DFT results

NbCr2Si6 (No. 21), -2% biaxial strain in the (001) plane
functional: GGA-PBE
longest Cr–neighbour distance in the first coordination sphere: 2.627 angstrom
strain along the (001) plane normal: 0.983 %

KLaCrO3 (No. 5), +0.8% biaxial strain in the (001) plane
functional: GGA-PBEsol
longest Cr–neighbour distance in the first coordination sphere: 1.994 angstrom
strain along the (001) plane normal: -0.332 %

CuCo2CrO4 (No. 12), -1% biaxial strain in the (001) plane
functional: GGA-PBEsol
longest Cr–neighbour distance in the first coordination sphere: 1.869 angstrom
strain along the (001) plane normal: 1.081 %

MoCrSi2 (No. 4), +1.6% biaxial strain in the (100) plane
functional: r²SCAN
longest Cr–neighbour distance in the first coordination sphere: 2.980 angstrom
strain along the (100) plane normal: -1.098 %

CrTaS4 (No. 65), -0.75% uniaxial strain along [010]
functional: GGA-PBEsol
longest Cr–neighbour distance in the first coordination sphere: 2.351 angstrom
mean transverse normal strain: 0.117 %

CrTiZrN3 (Imm2), +2% biaxial strain in the (001) plane
functional: GGA-PBE
longest Cr–neighbour distance in the first coordination sphere: 2.243 angstrom
strain along the (001) plane normal: -1.463 %

MoCr3 (No. 65), +1% uniaxial strain along [010]
functional: GGA-PBEsol
longest Cr–neighbour distance in the first coordination sphere: 2.999 angstrom
mean transverse normal strain: -0.294 %

Ti2CrN3 (No. 71), +0.8% biaxial strain in the (001) plane
functional: GGA-PBEsol
longest Cr–neighbour distance in the first coordination sphere: 2.105 angstrom
strain along the (001) plane normal: -0.579 %

CrFeB8 (P2/m), +3% uniaxial strain along [100]
functional: GGA-PBEsol
longest Cr–neighbour distance in the first coordination sphere: 2.262 angstrom
mean transverse normal strain: -0.522 %

AgCrO2 (No. 12), +1.5% biaxial strain in the (010) plane
functional: GGA-PBEsol
longest Cr–neighbour distance in the first coordination sphere: 1.989 angstrom
strain along the (010) plane normal: -1.051 %

CrPtTe4 (No. 10), at 8 GPa
functional: rev-vdW-DF2
longest Cr–neighbour distance in the first coordination sphere: 2.643 angstrom
ΔV/V_0: -10.56 %

Cr2F5 (C2/c), -0.75% uniaxial strain along [010]
functional: GGA-PBE
longest Cr–neighbour distance in the first coordination sphere: 1.988 angstrom
mean transverse normal strain: 0.011 %

ZrTiCr2Fe2 (No. 38), -3% biaxial strain in the (010) plane
functional: GGA-PBE
longest Cr–neighbour distance in the first coordination sphere: 2.569 angstrom
strain along the (010) plane normal: 3.063 %

CrSb2 (No. 34), -2.4% uniaxial strain along [010]
functional: GGA-PBEsol
longest Cr–neighbour distance in the first coordination sphere: 2.662 angstrom
mean transverse normal strain: 0.613 %

Cr2PI (Pmn21), -1% uniaxial strain along [001]
functional: GGA-PBE
longest Cr–neighbour distance in the first coordination sphere: 2.460 angstrom
mean transverse normal strain: 0.308 %

Cs6Cr2O5 (No. 8), +1% uniaxial strain along [100]
functional: GGA-PBE
longest Cr–neighbour distance in the first coordination sphere: 1.855 angstrom
mean transverse normal strain: -0.229 %

CrFeAlSb (No. 4), +2% uniaxial strain along [001]
functional: GGA-PBE
longest Cr–neighbour distance in the first coordination sphere: 3.191 angstrom
mean transverse normal strain: -0.542 %

NaCrO2 (No. 12), -1.5% uniaxial strain along [001]
functional: GGA-PBEsol
longest Cr–neighbour distance in the first coordination sphere: 2.003 angstrom
mean transverse normal strain: 0.359 %

NaLiCr2F8 (No. 71), +1.6% biaxial strain in the (100) plane
functional: GGA-PBEsol
longest Cr–neighbour distance in the first coordination sphere: 1.955 angstrom
strain along the (100) plane normal: -0.533 %

W2MoCrN4 (Cm), +1.5% biaxial strain in the (100) plane
functional: GGA-PBE
remark: doubtful
longest Cr–neighbour distance in the first coordination sphere: 2.223 angstrom
strain along the (100) plane normal: -0.855 %

Cr2AlB2 MAB phase, +0.5% biaxial strain in the (100) plane
functional: GGA-PBEsol
longest Cr–neighbour distance in the first coordination sphere: 2.174 angstrom
strain along the (100) plane normal: -0.219 %

CrMoN2 (No. 25), +1% biaxial strain in the (001) plane
functional: GGA-PBE
longest Cr–neighbour distance in the first coordination sphere: 2.104 angstrom
strain along the (001) plane normal: -0.566 %

orthorhombic CrB, +0.8% biaxial strain in the (001) plane
functional: GGA-PBEsol
longest Cr–neighbour distance in the first coordination sphere: 2.268 angstrom
strain along the (001) plane normal: -0.446 %

CuCrO2 (C2/m), -1% biaxial strain in the (001) plane
functional: GGA-PBEsol
longest Cr–neighbour distance in the first coordination sphere: 1.967 angstrom
strain along the (001) plane normal: 0.619 %